Simulation summary

1. amorphous phase of In-Ga-Zn-O with 1:2:1 cation stoichiometry, O atom (neighbours Ga at 1.95 Å (which has 4 O), Zn at 2.07 Å (3 O), Zn at 2.09 Å (5 O), In at 2.11 Å (4 O); 2.42 Å from the defect) at an O vacancy (charge 0; the missing O was bonded to 1 In, 1 Ga and 1 Zn; nearest metals Ga at 1.6 Å, Zn at 1.8 Å, In at 2.5 Å, Zn at 3.2 Å and Ga at 3.3 Å): LAK with a full core hole on r2SCAN geometries (remark: such values missed their lab check; a learned potential made the glass) O K-edge absorption onset shift relative to the same atom without the defect -1.27 eV, change in oxygen K-edge X-ray absorption centroid energy from that of the same atom without the defect -0.34 eV
2. O_i near the a-HfO$_2$/a-InGaZnO$_4$ interface, 5.5 Å from interface 2 in a-HfO$_2$, coordinated by 2 Hf and 1 O in the +2 charge state and by 3 Hf in the -2 charge state: hybrid DFT (HSE06) (remark: one site in one model; the defect moves or rebonds away from this site; not converged with the cell's size; this method missed its lab check) E$_t$ − E$_v$ (0/-2), a-InGaZnO$_4$ 2.11 eV, E$_c$ − E(0/-2), amorphous InGaZnO$_4$ 0.51 eV, E$_t$ − E$_v$ (0/-2), a-HfO$_2$ 1.73 eV, E$_c$ − E(0/-2), amorphous HfO$_2$ 3.83 eV
3. GaF$_3$ in the amorphous phase, reaction Ga* + 3 F* + 2 PMe3(g) → Ga vacancy + GaF3(PMe3)2(g) at a top Ga atom (originally bonded to 5 F), 1.39 nm^2 surface supercell: HSE06-D3(BJ)//r2SCAN+rVV10 (remark: not checked against measurements; one site of one small amorphous model) total reaction energy per atom removed 0.27 eV
4. bare wurtzite ZnO(10-10), ordered monolayer of the phosphonic acid C6H6F9O3P (R-PO(OH)2 → RPO3H* + H*, R = 1H,1H,2H,2H-perfluorohexyl, H* on a surface anion), 2.39 molecules per nm², 2 per cell: rev-vdW-DF2 (remark: this kind of calculation missed its lab check; such changes were mostly too negative) coating-induced vacuum level shift without band bending 0.89 eV
5. bond-scission step SiIN(C(CH$_3$)(NCH$_3$))(CH$_3$)* -> SiN(C(CH$_3$)(NCH$_3$))(CH$_3$)* + I* on Ni/Si-terminated NiSi(010) in the b < a < c axis setting: r2SCAN+rVV10//rev-vdW-DF2 (remark: not checked against measurements) reaction energy for separately adsorbed reactants and products -0.32 eV
6. (Zn, W) co-doped monoclinic Hf$_{0.5}$Zr$_{0.5}$O$_2$ (P21/c) with 6.25% Zn and 6.25% W on the cation sites, zero pressure, one Hf$_{14}$Zr$_{14}$Zn$_2$W$_2$O$_{64}$ SQS: r2SCAN+rVV10 average Bader charge of Zn 1.41 e, average Bader charge of Hf 2.72 e, average Bader charge of Zr 2.68 e, average Bader charge of W 3.14 e, average Bader charge of O -1.32 e
7. Co interstitial in a-GeS$_2$, ground-state site in each structural model, averaged over models: r2SCAN+rVV10 on r2SCAN geometries (remark: not checked against measurements; a learned potential made the glass; the guest binds to a flaw of the glass in some cells) (0/-1) charge transition level above the VBM 1.23 eV
8. AlAs (110) surface, otherwise clean, reaction H2(g) + CH3* → H* + CH4(g) (exchange with a surface group; the molecule's H atom bonds to the surface group's C atom, and the rest of the molecule stays on the surface) at a surface Al atom, co-adsorbed H on an adjacent As, slab supercell with 1.36 nm² surface area per side: transition-state theory on RPBE//r2SCAN+rVV10 (remark: not checked against measurements) log10 of the gas-surface reaction rate in s⁻¹ per free site at a reactant gas pressure of 1 Torr and 400 °C -6.6, log10 of the gas-surface reaction rate in s⁻¹ per free site at a reactant gas pressure of 1 Torr and 550 °C -4.8, log10 of the gas-surface reaction rate in s⁻¹ per free site at a reactant gas pressure of 1 Torr and 700 °C -3.6
9. intermediate of the gas-phase ligand exchange Ir(hfac)(CO)2 + BH3 → IrH(CO)2 + BH2OC(CF3)(CHC(CF3)(O)), singlet, with both the old and the new bonds; hfac: hexafluoroacetylacetonate: PW6B95-D3(BJ)//ωB97X-D3(BJ) (remark: not checked against measurements) ΔH_298 with respect to the isolated reactants -59.1 kJ/mol
10. clean Si(111) 2×2, adatom/rest-atom reconstructed, surface Si atom (bonded to 3 Si, and to Cl of the adsorbate; 1.2 Å below the adsorbate-free surface's top heavy atom) beside reacted ZrCl4 (split into Cl3Zr (on Si) and Cl (on Si)), adsorption density 0.65 nm⁻²: r2SCAN on r2SCAN+rVV10 geometries (remark: the real surface's full reconstruction is left out; other products may be lower) ground-state Bader charge of Si 0.56 e, Bader charge on core-ionised Si, counting the hole's positive charge -0.64 e
11. hexagonal La2O3 (P-3m1), N on O's site next to Si on La's site, charge 0, at a 4-fold site of O, C1 but nearly Cs symmetry, local vibrational mode: the 2nd highest of 5: RPBE at r2SCAN's lattice (remark: its lab check passed, but had no case like this) harmonic frequency ω 765 cm^-1
12. alpha-quartz SiO2 (P3221), C on Si's site next to interstitial H, net spin 0 μB at charge +1 and 1 μB at charge 0, in a metastable form at charge +1: DD-r2SCAN (remark: it has rearranged away from the named sites; one charge is never the lowest (negative U); such values missed their lab check) Franck–Condon relaxation energy in charge state +1 after a vertical transition from charge state 0 2.95 eV, Franck–Condon relaxation energy in charge state 0 after a vertical transition from charge state +1 2.23 eV